ordered W$_{0.25}$Mo$_{0.75}$ (010) [Cmmm, No. 65], 8.9 Å film / PBEsol (remark: doubtful) / density of states within about 0.2 eV of the Fermi energy: 0.989 states/eV per atom
YLaP$_{2}$O$_{8}$ [I$\bar{4}$m2, No. 119], Ge-on-P substitution (Ge$_{\mathrm{P}}$) (site 1 of 2), 25% Ge / r2SCAN / net spin magnetization integrated over the cell: 1 μ_B / highest spin magnetic moment among all atomic sites: 0.121 μ_B
L10 PtNi (110), 5.7 Å film / vdW-DF-cx / density of states within about 0.2 eV of the Fermi energy: 1.726 states/eV per atom / spin polarization ratio near the Fermi energy: -44.75 % / highest spin magnetic moment among all atomic sites: 0.817 μ_B
Zr$_{3}$C$_{2}$ [R$\bar{3}$c, No. 167], neutral C interstitial (C$_{\mathrm{i}}$), 30-atom cell / r2SCAN / maximum host-atom displacement: 0.140 Å
α-LiH2N [I-4], C substituting for N, 25% C / r2SCAN (remark: doubtful: two programs disagree under PBEsol) / highest spin magnetic moment among all atomic sites: 0.417 μ_B
Zn$_{2}$HgCdSe$_{2}$Te$_{2}$ [Pmm2, No. 25] / PBEsol / unit cell dimension a: 4.267 Å / unit cell dimension b: 8.624 Å / c lattice constant: 6.113 Å / density: 6.324 g/cm^3 / mean nearest-neighbour distance: 2.566 Å / mean separation ⟨d⟩ between cadmium and its 4 closest neighbors: 2.713 Å
Mo3Nb2VS12, sheet / PET-OMAD-S (machine-learned potential) / E$_{f}$: -1.03 eV/atom
PbSnZr$_{2}$Ba$_{4}$O$_{12}$ [I4/mmm, No. 139] / r2SCANh / calculated bandgap energy: 2.63 eV
GeBiSbSe$_{4}$ [R3m, No. 160], neutral Se-on-Sb antisite defect (Se$_{\mathrm{Sb}}$), 28-atom cell, from the pure elements / PET-MAD-S 1.6 (machine-learned potential) (remark: doubtful: it includes the strain energy of another functional's geometry) / ΔE$_{f}$: 1.27 eV
InGdN$_{2}$ (11$\bar{2}$0) [R$\bar{3}$m, No. 166], 7.0 Å film / HSE06+D3(BJ) / magnetic moment: 1.75 μB/atom
InTe [Fm-3m], (001) surface, 15.4 Å film / PET-OMAD-S (machine-learned potential) / surface energy: 0.22 J m-2
TaZrC$_{2}$ [R$\bar{3}$m, No. 166], neutral Zr vacancy (V$_{\mathrm{Zr}}$), 28-atom cell / PBE / density of states within about 0.4 eV of the Fermi energy: 0.225 states/eV per atom